Q: What does vdW-DF2 give for skutterudite rhodium triantimonide?
A: The compression modulus is 64 GPa.
Experimentally, it has a bulk modulus of 95 GPa (skutterudite).